Calculated properties

Compound; Symmetry; Case; Theory; Result; expt.
(111) Co3As surface; Pm-3m, cubic; nonmagnetic calculation; PBE; E_vac − E_F 4.57 eV; -
NiSmGe; Pnma, orthorhombic; -; PBEsol; "volumetric mass density 8.72 g/cm³; N(E_F) 0.80 per eV per atom"; -
Re4LaSi2; Cmmm, orthorhombic; -; PBE; enthalpy of formation -0.42 eV atom⁻¹; -
AlPdBa; P4/nmm, tetragonal; -; r2SCAN; "volumetric mass density 5.15 g/cm³; crystal binding energy relative to isolated atoms 3.86 eV atom⁻¹; N(E_F) 0.769 per eV per atom"; -
InScO3; R-3, rhombohedral; -; r2SCAN; magnetization M 0.00 Bohr magnetons per atom; -
Ca2MgSi2O7 (dicalcium magnesium disilicate); P-42_1m, tetragonal; (101) facet; r2SCAN; IP 5.89 eV; -
In2Na2Rb2O3; P-1, triclinic; -; optB86b-vdW; enthalpy of formation -1.22 eV atom⁻¹; -
CuBr, doped with 10^18 cm⁻³ Te, grown at 250 °C with anion share 0.6; -; -; VASP (PBEsol with hybrid band edges); "log₁₀ of the valence-band hole concentration in cm⁻³ 15.33; E_A − E_V 0.720 eV; base-10 logarithm of the compensating charge per cubic centimeter 19.56; log₁₀(solubility/cm⁻³) 16.31; supersaturation of the dopant 0.0933 eV"; -
Ga3ScN4; Pmn2_1, orthorhombic; -; r2SCAN; mean atomic volume 12.1 Å3/atom; -
CmS; Fm-3m, cubic; -; r2SCAN; enthalpy of formation -2.15 eV atom⁻¹; -
Zn3As2O6 (zinc orthoarsenite); Pbam, orthorhombic; -; r2SCAN+rVV10; "volumetric mass density 4.36 g/cm³; E_compound − E_competing phases -11 meV atom⁻¹; crystal binding energy relative to isolated atoms 4.10 eV atom⁻¹"; density = 4.28 g/cm³ (reinerite, calculated from X-ray cell)
hemimorphite (Zn4Si2O7(OH)2·H2O); -; -; HSE06; computed energy band gap 5.23 eV; -